First-principles data

BiSbS (space group C2/m); r²SCAN+rVV10; density 6.96 g/cm^3; ΔE vs. competing phases 52 meV/atom; crystal binding energy relative to isolated atoms 3.01 eV atom⁻¹
Y₄Rh₇Ge₆ (space group I4/mmm); r²SCAN; volume 17.8 Å3/atom
tungsten silicide (WSi₂) (space group Pnma), (011)-oriented surface; r²SCAN; surface energy σ 2.44 J/m^2
Y₃NiBS₇ (space group P6₃); HSE06, on the structure from r²SCAN, of the electrons alone, at long wavelengths; refractive index 2.577; n_max − n_min 0.051
B₆Se(022̄1) surface (space group R3̄m); r²SCAN; surface energy σ 1.63 J/m^2
rock salt calcium monotelluride (space group Fm3̄m); derived from diffusion Monte Carlo on cohesion (with LDA's fixed nodes) and from the RPA on formation and cohesion (on r²SCAN's orbitals); RPA underestimate of E_coh 0.28 eV atom⁻¹
MoCr2Al8 (space group C2/m); r²SCAN; magnetization M 0.00 μB/atom
Nb3SbS6 (space group P-1); r²SCAN+rVV10; density 4.72 g/cm^3; ΔE vs. competing phases 8 meV/atom; crystal binding energy relative to isolated atoms 5.28 eV atom⁻¹; D(EF) 0.31 per eV per atom
Ca₂TaTe₄ (space group P1̄); r²SCAN; E_f -1.21 eV atom⁻¹
SrCu4As2 (space group R-3m), (0001) surface; r²SCAN; E_vac − EF 2.38 eV
TiPd₂Zn(111) surface (space group Fm3̄m); PBEsol; E_vac − EF 4.75 eV
Sr2GeO3 (space group Pnma); r²SCAN; magnetization M 0.00 μB/atom